| Crystal | Space group | Case | Theory | Remark | Result |
|---|---|---|---|---|---|
| α-Al2O3 with a hydroxylated (0001) facet carrying terminal OH at 5.1 nm⁻² and bridged OH at 5.1 nm⁻² | - | C atom (in C4H13N2Si; bonded to 3 H and N; one of 4 alike) of the adsorbed product of the step O-H* + SiH(NMe2)3 → O-SiH(NMe2)2* + HNMe2, at a coverage of 0.73/nm² | r²SCAN ΔSCF on r²SCAN+rVV10 geometries | not checked against measurements; the product may have lower forms | C 1s XPS chemical shift vs. gas-phase SiH[N(CH3)2]3 (C bonded to 3 H and N) -0.43 eV; initial-state shift ΔE_init(C 1s) relative to C bonded to 3 H and N in a free SiH(NMe2)3 molecule 0.51 eV; final-state contribution to the C 1s core-level shift vs. C bonded to 3 H and N in gas-phase SiH(NMe2)3 -0.94 eV |
| near-interface N vacancy with incorporated F in the Si3N4/Si(001) stack | - | 3.7 Å into the a-Si3N4 from interface 1 | HSE06 | one site in one model | M_tot (spin) for charge state 0 0.00 μ_B; d(F–Si), shortest bond of the F atom, q = 0 1.603 Å; IAO partial charge on F (charge state 0) -0.52 e |
| Si dangling bond (backed by two Si and one O) with added F near the interface of Al-doped HfO2/SiO2 on Si(001) | - | 0.5 Å deep in Si, interface 4, bottom Si(001)/SiO2 interface | HISS | one site in one model; the site was built around H, so may be tight; a lower structure may be missing; not checked against measurements | binding energy with respect to atomic F (positive = exothermic binding), q = 0 → 0 6.35 eV; dissociation energy to release a free F atom with the Fermi level at the VBM of Si (positive if bound) 5.96 eV; E_b vs. free F atom (E_F at Si midgap, positive if bound) 6.35 eV; energy required to remove F as a free atom with E_F at the bottom of the Si conduction band 6.35 eV |
| the reaction MoCl5* + H* → MoCl4* + HCl* on Si-terminated Mo3Si(110) precovered with 14.8 H per nm² | - | 1.35 nm² cell | optB88-vdW//rev-vdW-DF2 | the same calculation in rev-vdW-DF2 missed its lab check on clean surfaces' barriers; the layer rearranges into a higher form than its reference, and a lower one may exist; only an estimate, as no saddle converged | transition-state energy relative to the separately adsorbed reactants 1.33 eV |
| HfB2 | P6/mmm | AlB2-type crystal, [2-1-10] shear loading on (0001), cell otherwise free to relax | r2SCAN | - | volume strain ε_V under 21% applied shear strain 4.9 %; volume strain ε_V under 24.5% applied shear strain 6.3 %; volume strain ε_V under 28% applied shear strain 7.9 %; volume strain ε_V under 31.5% applied shear strain 9.4 %; volume strain ε_V under 35% applied shear strain 11.0 % |
| isolated Al adatom on W(110) with a 0.5 ML (2×1) overlayer of O occupying threefold hollow sites | - | including reactive configurations with the surface | r²SCAN+rVV10 | this method missed its lab check; it reacts with the surface, and a lower structure may well be missing | energy gain on adsorption of an isolated atom, E(slab) + E(free atom) − E(adatom/slab) 3.35 eV |
| adsorbed atomic W on the Si-terminated surface of (112)-oriented C11b WSi2 | - | surface atoms repositioned to the most stable arrangement identified in the cell of the ideal termination | PBEsol | the same calculation in r2SCAN missed its lab check on pure metals' adatoms; its lowest form is W on Si's site plus Si adatom; a lower path may exist; may depend on the cell's size; this form of the face wouldn't be stable in equilibrium; may not be converged with the cell's size | diffusion activation energy Q = E_f + E_m along [11-1], stoichiometric crystal at 300 °C 4.02 eV; Arrhenius activation energy for diffusion (formation + migration) at right angles to [11-1], stoichiometric material at 300 °C 3.78 eV |
| amorphous InGaZnO4 with 6.9 OH per nm² | - | band of the symmetric N-C stretch of CH2 bonded to C and N (mixed with the N-Si stretch of SiH2 bonded to N and O; rock of CH3 bonded to C; the lower in wavenumber of 2 such; one mode per cell) at the reacting site before the step O-SiH2(NEt2)* + H2O → O-SiH2(OH)* + HNEt2 (earlier: SiH2(NEt2)2 binds at O-H and loses NEt2 as HNEt2), 1.2 nm² cell | r²SCAN+rVV10 | not checked against measurements; one small patch, and a learned potential made the glass | absolute IR intensity A per cell (E-field perpendicular to the surface) 0.4 km/mol |
| SiO2(101) (α-cristobalite, 4.9 single silanols/nm²) | - | band of the Si-O stretch of OH bonded to Si (mixed with the motion of the slab's own bonds; 5 modes per cell) at the reacting site after the step O-SiMe3* + Al2Me6 → O-Al2Me5* + SiMe4 (earlier: SiMe3(NMe2) binds at O-H and loses NMe2 as HNMe2), cell covering 1.6 square nanometres | PBEsol | not checked against measurements; the product may have lower forms; rough, from few k-points | infrared intensity per cell, sum of the two in-plane polarizations 240 km/mol |
| reactant complex of the gas-phase ligand exchange Ti(CH3)2Cp2 + AlCl3 → Ti(CH3)Cp2Cl + Al(CH3)Cl2 | - | singlet state | r²SCAN-D4//ωB97X-D3(BJ) | not checked against measurements | enthalpy relative to the separated reactants at 298 K -95.5 kJ/mol |
| Na/In co-doped rocksalt ZnO with 16.7% Na and 16.7% In on the cation sites | - | zero stress, one Zn32Na8In8O48 special quasirandom structure (SQS) | r2SCAN | not checked against measurements | a-axis lattice constant 4.378 Å |
| adsorption of WF6 on InP(100)-(2×2) with P–P dimers, each bonded to one H | - | 0.72 intact molecules per nm² | RPBE-D3//r²SCAN+rVV10 | not checked against measurements | energy of adsorption, negative when adsorption is favorable -0.31 eV |
| 5 Ti(N(CH3)2)4(g) + 9 SiH2I2(g) → Ti5Si3(s) + 6 SiHI3(g) + 20 CH3NCH2(g) + 16 H2(g) | - | - | r²SCAN+rVV10//rev-vdW-DF2 | this method missed its lab check, putting depositions too far uphill | ΔE_rxn (electronic) 29.25 eV; reaction Gibbs energy at 200 °C with all gaseous species at partial pressures of 1 bar 7.76 eV; reaction Gibbs energy at 300 °C with all gaseous species at partial pressures of 1 bar 4.03 eV; reaction Gibbs energy at 400 °C with all gaseous species at partial pressures of 1 bar 0.24 eV |
| silylation channel of the gas-phase Sn(CH3)4 + Si2H6 reaction leading to Sn(SiH3)(CH3)3 + SiH3CH3 | - | - | transition-state theory with Eckart tunneling on r²SCAN-D4//ωB97X-D3(BJ) | not checked against measurements | log₁₀ of the rate coefficient in cm³ molecule⁻¹ s⁻¹ at 100 °C in the high-pressure limit -51.0; log₁₀ of the rate coefficient in cm³ molecule⁻¹ s⁻¹ at 200 °C in the high-pressure limit -43.3; log₁₀ of the rate coefficient in cm³ molecule⁻¹ s⁻¹ at 300 °C in the high-pressure limit -38.3; log₁₀ of the rate coefficient in cm³ molecule⁻¹ s⁻¹ at 400 °C in the high-pressure limit -34.7 |
| HBr-treated bixbyite Y2O3(111) (bare before treatment, 0.5 HBr/nm² adsorbed) | - | simulation cell with a 1.94 nm² cross-section parallel to the surface | HSE06//r²SCAN+rVV10 | - | modification-induced vacuum level shift, measured against the potential deep inside the slab 0.11 eV |
| A-La2O3 | - | Al_i | r²SCAN with HSE06 band edges | a lower state may be missing; a charge may not be stable | E_ZPL (hole capture, initial charge 0) 4.69 eV; relaxation energy E_rel (hole capture, initial charge 0) 0.88 eV; average phonon energy for hole capture in charge state 0 45 meV; lower bound to the Huang-Rhys S factor for hole capture at a centre in charge state 0 19.7; classical hole capture barrier (q = 0) 4.09 eV; emission linewidth at 300 K for hole capture by the 0 charge state 0.56 eV |
| Zr silicate Zr-O scission by HF with H3O⁺ (aqueous, cluster model ZrF3-OSi(OH)3) | - | reactants plus 3 explicit H2O, preformed etchant complex conc. 1 M, incoming group attaches to the metal first | ωB97M-V/SMD//B3LYP-D4 | this method missed its lab check; includes the metal's uptake of water; the metal may hold too few waters; forms with a further bridge, which can be much lower, were left out | E_el(reactant complex) − E_el(separated reactants) -126.5 kJ/mol; E_el(TS1, Zr-F formation) − E_el(separated reactants) -103.2 kJ/mol; ΔE_elec of Int1 (incoming non-aqua ligand coordinated to the metal, bond not yet cleaved) relative to infinitely separated reactants -107.5 kJ/mol; TS2 electronic energy (H transfer, vs. free reactants) -106.9 kJ/mol; electronic energy of the second intermediate (bond intact, new non-water ligand on the metal) relative to separated reactants -148.4 kJ/mol; electronic energy of the third transition state (hydrogen transfer) with respect to the separated reactants -129.2 kJ/mol |
| bare monoclinic HfO2(-111) | - | C atom (bonded to 3 H and N; C-N 1.46 Å) of intact adsorbed Sn(NMe2)4, coverage 0.76 per nm² | r²SCAN ΔSCF on r²SCAN+rVV10 geometries | its lab check passed, but had no case like this | C 1s binding energy (referenced to the vacuum level of the adsorbate-free surface, calibrated to one measured line) 290.86 eV |
| Ga solute at the (10-12)[1-210] symmetrical tilt grain boundary in hcp Ru | - | Γ = 1/0.69 atoms/nm² | r2SCAN | not checked against measurements | FS segregation energy with the solute staying at the site exposed by cleavage, substitutional site in bulk Ru as zero (negative = bound) -1.19 eV |
| non-crystalline In–Ga–Zn oxide with [In]:[Ga]:[Zn] = 1:2:1 | - | Ga atom (with a share of the trapped electrons; neighbours O at 1.89, 1.97 and 2.02 Å; H at 2.05 Å; nearest metal Ga at 2.40 Å; 1.69 Å from the defect) at an O vacancy holding one H (charge -1; as H on metal; the missing O was bonded to 1 In and 2 Ga; nearest metals Ga at 1.7 Å, Ga at 2.1 Å, Ga at 2.5 Å, In at 3.2 Å and In at 3.4 Å) | r²SCAN ΔSCF | not checked against measurements; a learned potential made the glass; metals trap two of the electrons, and in HSE06 such forms are almost never as stable as charge +1; includes a lasting rearrangement of the glass; without the cell's charged background, about 0.2 eV higher per unit of positive charge | XPS chemical shift ΔE_b of the Ga 2p level relative to its mean in the defect-free film -0.49 eV |
| Si | Fd-3m | substitutional O on the Si site at the 30° Shockley partial dislocation, Burgers vector 1/6⟨112⟩, line along ⟨110⟩, glide plane (111), core structure: glide set, with its core atoms paired along the line, one defect per 15.4 Å of line | HSE06 on r²SCAN geometries | the same calculation in r2SCAN missed its lab check | defect–dislocation binding energy for q = 0, positive for attraction 1.87 eV |
| MoN | Pnma | Fe_Mo, chemical potentials bounded by the elemental phases or spontaneous vacancy formation, competing compounds not considered | optB86b-vdW on r²SCAN geometries | not checked against measurements; the perfect host can distort, which makes this less sure | dissolution energy of Fe from bulk Fe (Mo-rich) 1.17 eV; dissolution energy of Fe from bulk Fe (N-rich) 0.09 eV |
| ordered Hf0.5Zr0.5O2 | Pc | V_Hf–W_Hf center, polar orthorhombic phase, Hf and Zr in alternate (001) planes, charge -1, spin 1/2, about C1 symmetry, nucleus: Zr with 7 O at 2.01 to 2.28 Å, 2.15 Å from the atom with the most spin | HSE06 | this charge is never the stable one; the isotropic part lacks core polarization | Zr-91 spin-dipolar hyperfine constant A_dip (A∥ = A_iso + 2A_dip) -1.10 MHz |
| SnSSe-on-SnSe2 bilayer, with the SnSSe layer ordered Se-Sn-S upward, going from AbC AbC to AbC BcA stacking by sliding | - | site order bottom to top, uppercase = anion, coherently strained layers | HSE06-D3(BJ) on r²SCAN+rVV10 geometries | not checked against measurements | Δ(V_vac,top − V_vac,bottom) -0.5 mV; switchable 2D polarisation (half the magnitude of the change in vertical dipole per unit area) 0.002 pC/m |
| bilayer of PtSSe (Se-Pt-S from the bottom) on H-MoTe2 in AbA AbC stacking | - | site order bottom to top, uppercase = anion, coherently strained layers | optB86b-vdW | not checked against measurements; sensitive to the choice of valence shells | energy difference ΔE with respect to the AbA BcA stacking order 93.15 meV per unit cell; interlayer distance between facing atomic planes 3.961 Å |
| polar orthorhombic (Pca21) HfO2 with Y on 6.25% of the cation sites and compensating vacancies on 1.56% of the O sites, with the dopants filling adjacent cation planes in turn, normal to the polar phase's c axis | - | stress-free, Hf30Y2O63 cell, uniform polarization reversal with the polar and spacer layers swapping roles | r²SCAN+rVV10 | another path to the same state is lower | volume per cation site at the transition state 35.53 Å^3; calculated E_g (at the transition state) 4.06 eV |
| gaseous Co(MeCp)(C4H6)⁺ | - | cation of: (butadiene)(methylcyclopentadienyl)cobalt | ωB97M-V//ωB97X-D3(BJ) | - | spin degeneracy of the electronic ground state 2 |
| beta-Ga2O3 | C2/m | Ti_Ga–Si_Ga center, charge +1, spin 1/2, on the Ga site with 4 O at a mean 1.84 Å and the Ga site with 6 O at a mean 2.00 Å, about Cs symmetry, nucleus: O with 2 Ga at 1.85 Å and 1 Ti at 1.96 Å, 1.96 Å from the atom with the most spin | r²SCAN on HSE06 geometries | in a test radical the isotropic part was over 25% off the all-electron value | ¹⁷O Fermi contact term 5.50 MHz; axial component of the ¹⁷O hyperfine tensor, (A∥ − A_iso)/2 0.56 MHz |
| TS1 for In–P bond cleavage in In(OH)2(H2O)-PH2 (InP cluster model) by aqueous OH⁻ | - | 4 further explicit waters, etchant at 1 mol/L, hydrolysis; at this point: In-P breaks | B3LYP-D4/C-PCM | - | In–P(leaving group) distance 3.640 Å; unsigned wavenumber of the imaginary mode 58 cm^-1 |
| amorphous In-Ga-Zn oxide (In:Ga:Zn = 2:1:2) | - | O atom (bonded to 1 In, 1 Ga and 1 Zn; 3.71 Å from the defect) at interstitial H (charge -1; as a hydroxyl; nearest metals Zn at 2.3 Å, Zn at 2.4 Å, In at 2.4 Å, Zn at 2.5 Å and Ga at 3.3 Å) | LAK on r²SCAN geometries | such values missed their lab check; a learned potential made the glass; it may ionize in a larger cell; metals trap two of the electrons, and in HSE06 such forms are almost never as stable as charge +1 | ¹⁷O quadrupole coupling C_Q (eQV_zz/h) 5.37 MHz |
| fluorinated monoclinic ZrO2(-111), with 18.0 F per nm² | - | ligand transfer F* + AlCl(CH3)2 → Cl* + AlF(CH3)2, which hands Cl to a top Zr atom (originally bonded to 5 F and 3 O; already with 2 Cl in place of as many F), 1.33 nm² cell | transition-state theory on ωB97M-V//r²SCAN+rVV10 | r2SCAN+rVV10 missed its lab check on barriers; the products lie above the transition state; the starting surface has a lower form; the surface is metastable, as it has a lower form | log10 of the reaction rate per free site (s⁻¹) from the gas at 1 Torr and 350 °C 4.2; base-10 logarithm of the forward rate constant in s⁻¹ at 150 °C, with the adsorbed state as the initial state 2.7; base-10 logarithm of the forward rate constant in s⁻¹ at 250 °C, with the adsorbed state as the initial state 4.5; base-10 logarithm of the forward rate constant in s⁻¹ at 350 °C, with the adsorbed state as the initial state 5.7 |
| IrAl | Pm-3m | vacancy-mediated migration of nickel, on the Ir sublattice, in a pair with one Ir vacancy | r2SCAN | this method missed its lab check; the ideal crystal is unstable in this method; may not be converged with the cell's size; an upper bound | extrinsic diffusion activation energy (fixed vacancy concentration) 4.86 eV |